Simulation summary

r2SCAN predicts that ordered Hg<sub>0.5</sub>Zn<sub>0.5</sub>Se<sub>0.5</sub>Te<sub>0.5</sub> (Pmn2<sub>1</sub>, no. 31) ([100] axis strained uniaxially by +1%) has a lattice constant a of 4.342 Å, a b-axis length of 8.752 Å, a unit cell dimension c of 6.035 Å, a volumetric mass density of 6.843 g/cm³, an average nearest-neighbor distance of 2.569 Å and a shortest bond length from Hg to its first coordination sphere of 2.687 Å.